compound, space group, theory, remark, result
CoCu2Ni3, "P3m1, trigonal", TASK, -, theoretical energy band gap 0.00 eV
La3Zr2N4, P-3m1, HSE06, doubtful: it includes the strain energy of another functional's geometry, E_form -1.39 eV/atom